Within HSE06, Ga2AlBP4 [R3m] (-1.5% biaxial strain in the (11-20) plane) is found to have a theoretical bandgap of 1.6 eV. AuCaCuLa [Amm2] was studied in HSE06, where its theoretical bandgap equals 0.0 eV. Within HSE06, Ba2CuPt [R3m] is found to have a theoretical bandgap of 0.0 eV. CSi3 [Imm2] (lattice fixed to that of Ge3C) was studied in mBEEF, where its theoretical bandgap equals 0.0 eV. Within r2SCAN, Na2O5S2 [P2_1/m] is found to have a theoretical bandgap of 3.7 eV. Within LDA, ordered Sc0.25In0.5Al0.25N [Cmmm] (3 GPa) is found to have a theoretical bandgap of 1.1 eV. Within rVV10, famatinite In0.25Ga0.75As (3 GPa) is found to have a theoretical bandgap of 0.2 eV. Measurements on In0.25Ga0.75As (alloy, F-43m) find a band gap of 1.18 eV (film, strained on GaAs, optical measurement). Hf2S2Se2Te2Zr [C2/m] was studied in LDA, where its theoretical bandgap equals 0.0 eV. Within r2SCAN, MgS3Zn2 [Pmn2_1] is found to have a theoretical bandgap of 3.0 eV. Within DSH, ordered Ga0.5Al0.5BN2 [Pm] (ε_biax = -1.5% in the (010) plane) is found to have a theoretical bandgap of 6.1 eV. Cd4S3Se2Sr [Immm] was studied in HISS, where its theoretical bandgap equals 1.6 eV. Within HSE06, Rb2PtC2 [P-3m1] (on the lattice of Cs2PtC2) is found to have a theoretical bandgap of 1.7 eV. Cs2SrSn2Se3S [Cm] was studied in PBEsol, where its theoretical bandgap equals 0.8 eV. As3Bi2GaIn4 [R3m] was studied in optB88-vdW, where its theoretical bandgap equals 0.0 eV. Within optB86b-vdW, In2RhZn [P4/mmm] is found to have a theoretical bandgap of 0.0 eV. Within PBEsol, ordered Sc0.6In0.2Al0.2N [Imm2] is found to have a theoretical bandgap of 1.0 eV. Hf2NZn [R-3m] (ε_biax = +1.2% in the (0001) plane) was studied in HSE06, where its theoretical bandgap equals 0.0 eV. ordered Na2AuP0.5Sb0.5 [Amm2] was studied in HSE06, where its theoretical bandgap equals 0.8 eV. Within PBEsol, ordered LaZn1.5Cd0.5 [P-6m2] is found to have a theoretical bandgap of 0.0 eV. O2Sr [Cmcm] was studied in LDA, where its theoretical bandgap equals 2.5 eV. In4SeS3 [Cm] (+0.5% biaxial strain in the (100) plane) was studied in HSE06+D3(BJ), where its theoretical bandgap equals 1.4 eV. Ca4GeSe5 [I4] was studied in HSE06, where its theoretical bandgap equals 2.8 eV. Ra2LaMoO6 [Fm-3m] (-1.5% biaxial strain in the (001) plane) was studied in HSE06, where its theoretical bandgap equals 0.0 eV. Within LDA+U, GaLa3O [Pm-3m] is found to have a theoretical bandgap of 0.0 eV. Mo3SnS7Te [P3m1] was studied in HISS, where its theoretical bandgap equals 0.0 eV. La3CuGe3 [Imm2] was studied in HSE06, where its theoretical bandgap equals 0.0 eV. Within HISS, ordered In0.8Al0.2Sb [I-4m2] (shear strain of +1.5% between the [110] and [001] directions) is found to have a theoretical bandgap of 1.0 eV. LiO2RbZn [P3m1] was studied in HSE06, where its theoretical bandgap equals 3.2 eV. CdGaInO4 [R3m] was studied in GW (G0W0 from r2SCAN), where its theoretical bandgap equals 2.0 eV. Within HSE06, ordered Mg0.2Cd0.8Te [R3m] (uniaxial [1-100] strain of +2.25%, laterally clamped) is found to have a theoretical bandgap of 1.6 eV. Ge2In2La [P-3m1] was studied in HSE06, where its theoretical bandgap equals 0.0 eV. Al3CoLa3Si2 [P-62m] was studied in HSE06, where its theoretical bandgap equals 0.0 eV.